Calculated properties

O4PbU in R-3m, rhombohedral, ion: O, by: vacancy
functional: the learned potential PET-OMat (on structures that it relaxed and DFT didn't)
oxygen vacancy migration energy Em (machine-learning interatomic potential): 0.03 eV
ML-potential V_O diffusion barrier E_mig for transport in all three directions: 2.19 eV